Simulation summary

When the recoil ejection of Si(CH3)2 from the surface of amorphous SiO2 with 4.1 Si-CH3 per nm² (1.45 nm² cell, 0 K, one simulation of a 15.83 eV kick along the outward normal to the whole Si(CH3)2 unit, which is anchored by 2 Si-O bonds and whose Si sits 2.64 Å below the top atom) is calculated with r2SCAN molecular dynamics (remark: a learned potential made the glass), the upward displacement of the Si(CH3)2 after 72.18 fs is 3.50 Å, the upward displacement of the Si(CH3)2 after 89.35 fs is 4.02 Å, the upward displacement of the Si(CH3)2 after 116.35 fs is 4.52 Å, the upward displacement of the Si(CH3)2 after 150.71 fs is 5.01 Å, the upward displacement of the Si(CH3)2 after 189.79 fs is 5.51 Å and the upward displacement of the Si(CH3)2 after 233.27 fs is 6.00 Å.